DFT results

Calculations on the band of the Si-O stretch of OH bonded to Si (mixed with the motion of the slab's own bonds; the lower in wavenumber of 2 such; 4 modes per cell) at the reacting site before the step O-H* + SiMe3(OEt) → O-SiMe2(OEt)* + CH4 on a-SiO$_2$ surface at a coverage of 4.1 OH/nm² (1.5 nm² cell) with r2SCAN+rVV10 (remark: not checked against measurements; one small patch, and a learned potential made the glass) yield an IR band intensity per simulation cell (electric field along the surface normal) of 270 km/mol.
Calculations on the band of the bend of SiH bonded to Ge and two Si (mixed with the bend of SiH bonded to three Si; 2 modes per cell) at the reacting site after the step Cl* + H* → HCl(g) (at two bonded surface atoms (Si-Cl and Ge-H)) on otherwise H-passivated (110) surface of Si (1.3 nm² cell) with r2SCAN+rVV10 (remark: not checked against measurements; the product may have lower forms) yield an IR band intensity per simulation cell (electric field along the surface normal) of 1.7 km/mol.